Task: estimate the GGA-PBEsol result for Cd substituting for Al (site 1 of 3) in TiAl2 (space group Cmmm) (1 in 24).
Answer: energy of substitution 0.83 eV

Task: estimate the GGA-PBEsol result for a substitutional indium impurity at the silicon site (InSi) (10-fold site) in tantalum silicide (Ta5Si3) (space group Fmmm, orthorhombic) (1 in every 12 substituted).
Answer: energy of substitution 2.05 eV